formula	space group	system	functional	result
Sc₂GaC	No. 160	in the Ti₂GaC lattice	r²SCAN	N(E) within ~0.2 eV of E_F 0.530 states/eV per atom; mean magnitude of the group velocity on the Fermi surface 3.594 10⁵ m/s; Drude ħω_p (rms average over x, y and z) 4.282 eV; Drude plasma frequency for light polarized in the basal plane 4.903 eV; unscreened plasma frequency along c 2.634 eV; orientation-averaged ρλ product 13.91 10⁻¹⁶ Ω m²
HfTi3N4	I4/mmm	-	r2SCAN+D3(BJ)	volume 10 Å^3/atom